DFT results

HSE06+D3(BJ) predicts that N₄I₃BrCl₄ (#2) has a computed bandgap of 2.5 eV. r2SCAN+D3(BJ)-ATM gives SrCaCdTeO₆ (#8) a mean clamped-ion dielectric constant of 3.827 and a zero-frequency electronic refractive index (directional average) of 1.956. DFT (PBEsol) predicts that ZrTi₂NbN₄ (#123) has a stiffness matrix element C33 of 631.4 GPa, a stiffness matrix element C44 of 130.9 GPa, a ν_VRH of 0.251, a speed of sound (longitudinal, polycrystalline) of 8.823 km/s, an aggregate shear-wave velocity VS of 5.090 km/s and a θD from elastic constants of 772.5 K. vdW-DF3-opt1 gives Zr4CN3 (R-3m) (at 3 GPa) a mean atomic volume of 12 A^3/atom. PBEsol+DMFT predicts that FePdCu₂ (#99) (uniaxial strain ∥ [100]: -1%) has a computed bandgap of 0.0 eV. DFT (PBEsol) predicts that Cr₄Ni (#69) has a mean atomic volume of 11 A^3/atom. SOGGA gives HfPd (#129) a lowest Γ-point phonon frequency excluding acoustic modes (imaginary reported as negative) of 109.6 cm^-1. HSEsol predicts that CsAlSe2 (C2/c) has a computed bandgap of 3.6 eV.